Computed values

* BaCaLa2Te4 (P2/m): r²SCAN+rVV10 Ba 5d partial density of states at the Fermi level per eV per Ba atom 0.50, Ca 3d partial density of states at the Fermi level per eV per Ca atom 0.28, La 5d partial density of states at the Fermi level per eV per La atom 1.19, La 4f partial density of states at the Fermi level per eV per La atom 0.18, Te 5s partial density of states at the Fermi level per eV per Te atom 0.003, Te 5p partial density of states at the Fermi level per eV per Te atom 0.068
* CsFe2I8K (C2/m): r²SCAN+U+rVV10 m_h* (∥ b) 0.47 m0, hole mass 5° off the c-axis 7.4 m0, effective mass of holes at 5° to the bc-plane normal 18 m0
* B3Mo5 (I4/mcm): DFT-r2SCAN L* 78, CIE a* 3, CIELAB b* 7, chroma (C*_ab) 8
* As2CuNa5 (P63/mmc): DFT-r2SCAN mean atoms-in-molecules (AIM) basin volume for Na 11.2 Å³, mean atoms-in-molecules (AIM) basin volume for Cu 28.6 Å³, mean atoms-in-molecules (AIM) basin volume for As 52.9 Å³
* Am6NpO12 (R-3), 237Np Mössbauer spectrum: DFT-r2SCAN isomeric shift of Np referred to NpAl2 -32 mm/s
* Cl6Li3V (C2): r²SCAN+U minimum V–Cl interatomic distance 2.39 Å, minimum Li–Cl interatomic distance 2.48 Å
* Cl4H2 (Cm): r²SCAN+rVV10 energy offset between the first and second valence bands 0.18 eV
* Sc3MgN (Cm): DFT-r2SCAN electron occupation of the 3d subshell per scandium atom 1.8, occupied Sc 3d band center relative to the Fermi level -1.59 eV, electron occupation of the 2p subshell per nitrogen atom 4.2, occupied N 2p band center relative to the Fermi level -4.30 eV